Calculated properties

At the r²SCAN level, La3Fe2O3P2 [I4/mmm, No. 139] (+3% shear strain between [100] and [001]) shows a density of states within about 0.2 eV of the Fermi level of 0.355 states/eV per atom, an energy relative to the unstrained cell of 2.704 meV/atom and a shear stress of 1.919 GPa.
At the HSEsol level, Zn4Hg2S5Se [P3m1, No. 156] shows a theoretical band gap of 0.78 eV.
At the rev-vdW-DF2 level, PbSnSeTe [P63mc, No. 186] shows a theoretical band gap of 0.25 eV.
At the PBEsol level, Cd8Mg2SeSTe8 [P1, No. 1] shows a volume of 32.0 Å³ per atom.